Simulation summary

LAK predicts that TiFe$_{3}$PtNi intermetallic in Pm (on the lattice of MnFe3PtNi) (remark: doubtful) has a calculated bandgap of 0.0 eV.